| crystal | system | functional | remark | result |
|---|---|---|---|---|
| the reaction Mo(CH2CHCH2)Cp(CO)* → Mo(CH2CHCH2)(Cp)* + CO* on Mo(110) | - | rev-vdW-DF2 | this method puts whole depositions too far uphill | reaction energy (each species adsorbed separately) 0.28 eV |
| reaction CCHCHO* + O* → CCHCO* + OH* on the Ir(111) surface | - | r2SCAN+rVV10//rev-vdW-DF2 | not checked against measurements | reaction energy (each species adsorbed separately) 0.23 eV |
| CCHCCHO* → CCHCCO* + H* on Ru(10-15) | - | r2SCAN+rVV10//rev-vdW-DF2 | not checked against measurements | reaction energy (each species adsorbed separately) 0.08 eV |
| dissociation of adsorbed cyclo[CCCH2CHCCCHCH] into cyclo[CCCHCHCCCHCH]* and H* on Al/Ir-terminated IrAl(110) | - | optB88-vdW//rev-vdW-DF2 | not checked against measurements | reaction energy (each species adsorbed separately) 0.02 eV |
| the reaction CH* + O* → OH* + C* on Co(0001) | - | RPBE//rev-vdW-DF2 | not checked against measurements | reaction energy (each species adsorbed separately) 0.68 eV |
| otherwise H-covered Si(001)-2×1 with unrebonded SB steps | reaction CH3* + H* → CH4(g) (recombinative desorption) at two neighbouring atoms of a step's edge (Si-CH3 and Ge-H), 4.73 nm² cell | rev-vdW-DF2//r2SCAN+rVV10 | not checked against measurements; a state with two lone dangling bonds may have a lower, spin-polarized form; its electronic state is in doubt | reaction energy (to the separated products) 1.64 eV; reaction energy (to the adsorbed products, before desorption) 1.50 eV; desorption energy of the gaseous product 0.14 eV |
| CH4(ads) → CH3(ads) + H(ads) on Al-terminated RuAl(100) | - | optB88-vdW//rev-vdW-DF2 | not checked against measurements | reaction energy (each species adsorbed separately) -0.07 eV |
| HN(CH3)2(ads) → N(CH3)2(ads) + H(ads) on Si-terminated NbSi2(10-12) | - | optB88-vdW//rev-vdW-DF2 | not checked against measurements | reaction energy (each species adsorbed separately) -0.62 eV |
| the reaction SiBr2CH3* → CH3* + SiBr2* on Si-terminated TiSi(210) (axes b < c < a) | - | r2SCAN+rVV10//rev-vdW-DF2 | not checked against measurements | reaction energy (each species adsorbed separately) 0.74 eV |
| the reaction TiCl4* + Si* → TiCl3* + SiCl* on Si-terminated C54-TiSi2(111) | - | r2SCAN+rVV10//rev-vdW-DF2 | this method puts whole depositions too far uphill; the surface itself rearranges | reaction energy (each species adsorbed separately) -0.05 eV |
| a-C:H with a hydrogen content of 36 at.% (simulation cell C96H54) | reaction C=C + HF → C(F)-CH of one molecule with one C=C bond, mean over 3 typical bonds | PBE0-D3(BJ) on r2SCAN+rVV10 geometries | the same calculation in r2SCAN+rVV10 missed its lab check on reaction energies; the glass is a bond-switching model | reaction energy (from the free gas and the empty glass, negative if favourable) 0.22 eV |
| the reaction TiNF3* → TiF3* + N* on N/Ti-terminated TiN(100) | - | r2SCAN+rVV10//rev-vdW-DF2 | this method puts whole depositions too far uphill | reaction energy (each species adsorbed separately) 3.00 eV |
| H-terminated Si(110) (one H per top-layer Si atom) | reaction Si-H* + MoO2Cl2 → Si-(MoO2Cl2·H)*, 1.25 nm² cell | HSE06-D3(BJ)//r2SCAN+rVV10 | not checked against measurements | reaction energy (from the separated reactants to the adsorbed products) -0.73 eV |
| Ta–ring bond cleavage on Al-terminated Al3Ta(110) (Ta(cyclo[CCHCHCHCH])* → Ta* + cyclo[CCHCHCHCH]*) | - | optB88-vdW//rev-vdW-DF2 | this method puts whole depositions too far uphill | reaction energy (each species adsorbed separately) 2.08 eV |
| amorphous SiO2 with 4.1 OH per 100 Å² of surface | reaction [C6H4N3]* + HfCl4 → Cl* + [C6H4N3]HfCl3 at a full inhibitor layer of benzotriazole (bound by benzotriazole + OH* → C6H4N3* + H2O; 2.1 per nm²), less one molecule per cell,, 1.45 nm² cell | rev-vdW-DF2//r2SCAN+rVV10 | not checked against measurements; one patch of a glass that a learned potential made; the reference layer relaxed to a lower form; the slab has a lower form | reaction energy (from the separated reactants to the adsorbed products) 0.05 eV; reaction energy (from the separated reactants to the separated products) 0.71 eV |
| the reaction CoI2* → CoI* + I* on Co/Si-terminated CoSi(100) | - | optB88-vdW//rev-vdW-DF2 | this method puts whole depositions too far uphill | reaction energy (each species adsorbed separately) 0.57 eV |